interstitial oxygen in low-density amorphous InGaZnO4 (5.53 g/cm³) (Fermi level at the conduction band edge, relative to ½O2) was studied in HSE06 (remark: a learned potential made the glass; not checked against measurements, and a related check on crystals missed), where its standard deviation over sites of the formation energy (charge 0) equals 0.26 eV and its standard deviation over sites of the formation energy (charge -2) equals 0.42 eV.
Si-Si bond cleavage in Si(SiH3)2(OH)-SiH3 (a cluster model of silicon) by F⁻ in aqueous solution (1 further explicit water, etchant at 1 mol/L, associative path) was studied in ωB97M-V/SMD//B3LYP-D4 (remark: this method missed its lab check; with so few waters the separated reactants lie too high, so the etchant seems too reactive), where its Gibbs energy of the reactant complex relative to the separated reactants (25 °C) equals -11.2 kJ/mol, its Gibbs energy of the first transition state relative to the separated reactants (Si-F forms, 25 °C) equals 1.3 kJ/mol, its Gibbs energy of the first intermediate relative to the separated reactants (adduct, 25 °C) equals -4.4 kJ/mol, its Gibbs energy of the second transition state relative to the separated reactants (Si-Si breaks, 25 °C) equals 19.1 kJ/mol, its Gibbs energy of the second intermediate relative to the separated reactants (with the bond broken and a new group on the center, 25 °C) equals 11.0 kJ/mol and its Gibbs energy of the product complex relative to the separated reactants (25 °C) equals -85.0 kJ/mol.